Calculated properties

With r2SCAN-L, we obtain for tetragonal AgAu (P4/nmm) an electronic DOS in a window of about ±0.2 eV centered on the Fermi energy of 0.289 states/eV per atom.
Calculations on rhombohedral Cu₅Ge (R32) (+2.4% biaxial strain in (0001), no Poisson relaxation) with WC yield an electronic DOS in a window of about ±0.2 eV centered on the Fermi energy of 0.301 states/eV per atom.
Calculations on rhombohedral LaZnGa₂ (R3̄m) with r2SCAN+SOC yield an electronic DOS in a window of about ±0.2 eV centered on the Fermi energy of 0.334 states/eV per atom and an average Fermi velocity of 6.287 10⁵ m/s.
Calculations on tetragonal Ni₂PdSi₂ (P4/mbm) with GAM yield an electronic DOS in a window of about ±0.2 eV centered on the Fermi energy of 0.175 states/eV per atom.
Calculations on orthorhombic Ca₂Pd₂Cu (Immm) with SCAN+rVV10 yield an electronic DOS in a window of about ±0.2 eV centered on the Fermi energy of 0.315 states/eV per atom.
Calculations on Sc4RhPd3 (P4/mmm) with LDA (remark: doubtful) yield an electronic DOS in a window of about ±0.2 eV centered on the Fermi energy of 0.604 states/eV per atom.
Calculations on tetragonal Ti₂Ru₃RhAl₂ (P4/mmm) with r²SCAN yield an electronic DOS in a window of about ±0.2 eV centered on the Fermi energy of 0.293 states/eV per atom.
With LAK, we obtain for tetragonal RuCuGa (P4/nmm) an electronic DOS in a window of about ±0.2 eV centered on the Fermi energy of 0.579 states/eV per atom.
With r2SCAN+rVV10, we obtain for infinite-layer CaCuO₂ an electronic DOS in a window of about ±0.2 eV centered on the Fermi energy of 0.171 states/eV per atom and an average Fermi velocity of 6.843 10⁵ m/s.
With BEEF-vdW, we obtain for orthorhombic ScTi₂N₃ (Immm) an electronic DOS in a window of about ±0.2 eV centered on the Fermi energy of 0.367 states/eV per atom.
Calculations on Mg3Au4Sn (Im-3m) with LDA yield an electronic DOS in a window of about ±0.2 eV centered on the Fermi energy of 0.310 states/eV per atom.
With HSE06, we obtain for orthorhombic VMo (Cmmm) an electronic DOS in a window of about ±0.2 eV centered on the Fermi energy of 0.660 states/eV per atom and an average Fermi velocity of 6.987 10⁵ m/s.